1. antipolar orthorhombic (Pbca) Hf$_{0.5}$Zr$_{0.5}$O$_{2}$ with Sn on 6.25% of cation sites and uncompensated O vacancies on 3.12% of O sites, fully relaxed Hf$_{15}$Zr$_{15}$Sn$_{2}$O$_{62}$ supercell, one special quasi-random structure: LDA (remark: not checked against measurements) calculated bandgap energy (counting any defect levels) 2.57 eV
2. polar o-ZrO$_{2}$ co-doped with cation-site Gd (12.5%) and anion-site F (6.25%), fully relaxed Zr$_{28}$Gd$_{4}$O$_{60}$F$_{4}$ supercell, one special quasi-random structure: HSE (remark: not checked against measurements; 4f levels left out) calculated bandgap energy (counting any defect levels) 5.55 eV
3. polar o-ZrO$_{2}$ co-doped with cation-site Y (6.25%) and anion-site F (3.12%), fully relaxed Zr$_{30}$Y$_{2}$O$_{62}$F$_{2}$ supercell, one special quasi-random structure: GGA-PBEsol (remark: not checked against measurements) calculated bandgap energy (counting any defect levels) 3.89 eV
4. wurtzite-structure AlN containing 12.5 at.% magnesium and 12.5 at.% titanium relative to total cations, fully relaxed Al$_{36}$Mg$_{6}$Ti$_{6}$N$_{48}$ supercell, one special quasi-random structure: HSE (remark: this method missed its lab check) calculated bandgap energy (counting any defect levels) 2.73 eV
5. wz-Al$_{0.75}$Sc$_{0.25}$N with a cation-site Ga concentration of 16.7%, (0001) film, in-plane biaxial strain -1%, a single quasi-random Al$_{28}$Sc$_{12}$Ga$_{8}$N$_{48}$ configuration, best (lowest) unconstrained path found for reversing P in 48 f.u.: HSE06 on r²SCAN+rVV10 geometries calculated bandgap energy (at the transition state) 4.20 eV
6. perovskite modification of SrHfO$_{3}$, orthorhombic Pnma film, (110) epitaxy, isotropic in-plane strain -2%: DD-PBE0 on r²SCAN+rVV10 geometries (remark: not checked against measurements) calculated bandgap energy 6.49 eV
7. layered hexagonal phase of AlN containing zinc at 6.25% and molybdenum at 2.08% of the cation sites, constrained to stay flat, fully relaxed Al$_{44}$Zn$_{3}$MoN$_{48}$ supercell, one special quasi-random structure: HSE06 on r²SCAN+rVV10 geometries (remark: this method missed its lab check) calculated bandgap energy (counting any defect levels) 1.47 eV
8. monoclinic (P21/c) ZrO2 with Er on 6.25% of the cation sites and compensating vacancies on 1.56% of the O sites, stress-free, one quasi-random Zr30Er2O63 cell: r²SCAN (remark: not checked against measurements; 4f levels left out) calculated bandgap energy (counting any defect levels) 4.04 eV
9. monoclinic Hf$_{0.5}$Zr$_{0.5}$O$_{2}$, space group P21/c, with Ce substituted on 3.12% of the cation sublattice, fully relaxed Zr$_{16}$Hf$_{15}$CeO$_{64}$ supercell, one special quasi-random structure: HSE (remark: not checked against measurements) calculated bandgap energy (counting any defect levels) 4.21 eV
10. B-substituted Al$_{0.75}$Sc$_{0.25}$N in the zinc blende structure, with a B cation site fraction of 4.17%, fully relaxed Al$_{34}$Sc$_{12}$B$_{2}$N$_{48}$ supercell, one special quasi-random structure: r²SCAN (remark: the same calculation in HSE06 missed its lab check) calculated bandgap energy (counting any defect levels) 3.21 eV
11. P21/c Hf$_{0.5}$Zr$_{0.5}$O$_{2}$ with 3.12% of the cations replaced by Ca, charge-balanced by O vacancies at 1.56% site concentration, epitaxially strained to the (001) plane of the polar phase at -2% biaxial strain, in its own lowest-energy orientation, single Zr$_{16}$Hf$_{15}$CaO$_{63}$ SQS: HSE06 on r²SCAN+rVV10 geometries (remark: not checked against measurements) calculated bandgap energy (counting any defect levels) 5.33 eV
12. Ba:HfO$_{2}$ in the antipolar Pbca phase, 3.12 cation% Ba, with compensating V_O on 1.56% of O sites, fully relaxed Hf$_{31}$BaO$_{63}$ supercell, one special quasi-random structure: r²SCAN+rVV10 (remark: not checked against measurements) calculated bandgap energy (counting any defect levels) 4.69 eV
13. m-ZrO$_{2}$ (space group P21/c) with substitutional Gd at 6.25% of cation sites and F at 3.12% of anion sites, fully relaxed Zr$_{30}$Gd$_{2}$O$_{62}$F$_{2}$ supercell, one special quasi-random structure: HSE06 on r²SCAN+rVV10 geometries (remark: not checked against measurements; 4f levels left out) calculated bandgap energy (counting any defect levels) 5.30 eV
14. layered hexagonal phase of AlN containing lithium at 4.17% and titanium at 8.33% of the cation sites, constrained to stay flat, fully relaxed Al$_{42}$Ti$_{4}$Li$_{2}$N$_{48}$ supercell, one special quasi-random structure: HSE06 on r²SCAN+rVV10 geometries (remark: this method missed its lab check) calculated bandgap energy (counting any defect levels) 2.70 eV
15. tetragonal Hf$_{0.5}$Zr$_{0.5}$O$_{2}$:Si (P42/nmc, Si at 6.25% of cations), epitaxially strained to the (001) plane of the polar phase at +2% biaxial strain, in its own lowest-energy orientation, single Hf$_{15}$Zr$_{15}$Si$_{2}$O$_{64}$ SQS: HSE06 on r²SCAN+rVV10 geometries (remark: not checked against measurements; the tetragonal cell is distorted, and is tetragonal only on average) calculated bandgap energy (counting any defect levels) 5.73 eV
16. wz-AlN with a cation-site Nd concentration of 8.33%, 0 GPa, one Al$_{44}$Nd$_{4}$N$_{48}$ quasirandom supercell, spatially uniform +P to −P switching through P6_3/mmc: HSE06 on r²SCAN+rVV10 geometries (remark: 4f levels left out) calculated bandgap energy (at the transition state) 3.53 eV
17. vacancy-compensated Y-doped Pca2₁ HfO$_{2}$, Y on 12.5% of cation sites and vacancies on 3.12% of O sites, (111) film, biaxial strain ε = 0%, one quasi-random cation arrangement in a Hf$_{28}$Y$_{4}$O$_{62}$ cell: LDA (remark: not checked against measurements) calculated bandgap energy (counting any defect levels) 3.83 eV
18. h-BN-like Ga$_{0.75}$Sc$_{0.25}$N with 16.7% Y substitution on the cation sublattice, layers constrained to be planar, fully relaxed Ga$_{28}$Sc$_{12}$Y$_{8}$N$_{48}$ supercell, one special quasi-random structure: r²SCAN (remark: the same calculation in HSE06 missed its lab check) calculated bandgap energy (counting any defect levels) 1.70 eV
19. polar orthorhombic (Pca21) Hf0.5Zr0.5O2 with Y on 6.25% of the cation sites and compensating vacancies on 1.56% of the O sites, (001) film at -1% biaxial strain, one quasi-random Hf15Zr15Y2O63 cell: r²SCAN (remark: not checked against measurements) calculated bandgap energy (counting any defect levels) 3.88 eV
20. monolayer MoSSe (S-Mo-Se from bottom to top) on monolayer WSe$_{2}$ with AbA BcB stacking, bottom-up stacking notation, uppercase anions, strained into a commensurate 1×1 cell: r²SCAN+rVV10 (remark: not checked against measurements) calculated bandgap energy 0.75 eV
21. (Y, Ta)-codoped t-ZrO$_{2}$ (P42/nmc) with dopants on 3.12% and 3.12% of cation sites, respectively, fully relaxed Zr$_{30}$YTaO$_{64}$ supercell, one special quasi-random structure: GGA-PBEsol (remark: not checked against measurements) calculated bandgap energy (counting any defect levels) 3.95 eV
22. 4-monolayer-thick MoS$_{2}$ film stacked AbA/BcB/CbC/BcB from bottom to top, stacking written from the bottom layer up, anion sites capitalized: LDA (remark: not checked against measurements) calculated bandgap energy 0.86 eV
23. monoclinic (P21/c) HfO2 with Ca on 6.25% of the cation sites and compensating vacancies on 3.12% of the O sites, clamped to the polar phase's (001) plane at -2% biaxial strain, in its own lowest orientation, one quasi-random Hf30Ca2O62 cell: HSE06 on r²SCAN+rVV10 geometries (remark: not checked against measurements) calculated bandgap energy (counting any defect levels) 5.13 eV
24. wz-Al$_{0.67}$Sc$_{0.33}$N alloyed with As at an anion fraction of 2.08%, fully relaxed Al$_{32}$Sc$_{16}$N$_{47}$As supercell, one special quasi-random structure: LDA (remark: the same calculation in HSE06 missed its lab check) calculated bandgap energy (counting any defect levels) 2.42 eV
25. wz-AlN with a cation-site Y concentration of 8.33%, (0001) film, biaxial strain ε = +2%, one quasi-random cation arrangement in an Al$_{44}$Y$_{4}$N$_{48}$ cell: GGA-PBEsol (remark: the same calculation in HSE06 missed its lab check) calculated bandgap energy (counting any defect levels) 3.36 eV
26. vacancy-compensated Al-doped Pca2₁ HfO$_{2}$, Al on 6.25% of cation sites and vacancies on 1.56% of O sites, (001)-oriented film at 0% epitaxial strain, biaxial, one Hf$_{30}$Al$_{2}$O$_{63}$ special quasirandom structure, uniform switching in which polar layers become spacers and vice versa: HSE06 on r²SCAN+rVV10 geometries calculated bandgap energy (at the transition state) 5.50 eV
27. AlN (wurtzite), B content 8.33% of all cation sites, B in alternate (0001) layers only, fully relaxed Al$_{44}$B$_{4}$N$_{48}$ supercell: HSE (remark: this method missed its lab check) calculated bandgap energy (counting any defect levels) 5.69 eV
28. Hf$_{0.5}$Zr$_{0.5}$O$_{2}$ in the tetragonal P42/nmc structure with Sr replacing 3.12% of the cations, charge-balanced by vacancies on 1.56% of the O sites, epitaxially strained to the (111) plane of the polar phase at +2% biaxial strain, in its own lowest-energy orientation, single Zr$_{16}$Hf$_{15}$SrO$_{63}$ SQS: GGA-PBEsol (remark: not checked against measurements; the tetragonal cell is distorted, and is tetragonal only on average) calculated bandgap energy (counting any defect levels) 4.00 eV
29. TiO$_{2}$ (anatase), (100)-oriented film under +3% biaxial strain, space group Imma: HSE06 on r²SCAN+rVV10 geometries (remark: not checked against measurements) calculated bandgap energy 3.75 eV
30. wz-AlN with a cation-site Gd concentration of 33.3%, (0001) film, biaxial strain ε = +1%, one quasi-random cation arrangement in an Al$_{32}$Gd$_{16}$N$_{48}$ cell: HSE06 on r²SCAN+rVV10 geometries (remark: this method missed its lab check; 4f levels left out) calculated bandgap energy (counting any defect levels) 3.60 eV
31. TiO$_{2}$:Al (rutile, 2 Al_Ti + 1 V_O in 16 f.u.), lowest arrangement found, (001) film at 0% biaxial strain, space group Fmm2: DD-PBE0 on r²SCAN+rVV10 geometries (remark: not checked against measurements) calculated bandgap energy 3.30 eV
32. m-HfO$_{2}$ (P21/c) with Zr on 25% of cation sites, arranged so the dopants fill neighbouring cation planes in turn, the planes normal to the polar phase's b axis, fully relaxed Hf$_{24}$Zr$_{8}$O$_{64}$ supercell: HSE06 on r²SCAN+rVV10 geometries calculated bandgap energy (counting any defect levels) 5.54 eV